First-principles data

| Compound | Space group | Case | Method | Remark | Result |
|---|---|---|---|---|---|
| Ge5Sn | I-4m2 | - | GGA-PBE | doubtful | density of states within about 0.2 eV of the Fermi level 0.041 states/eV per atom |
| Ir11Ni | P-6m2, no. 187 | at 6 GPa | GFN1-xTB (tight binding) | without LO-TO splitting | highest zone-center phonon 143 cm⁻¹ |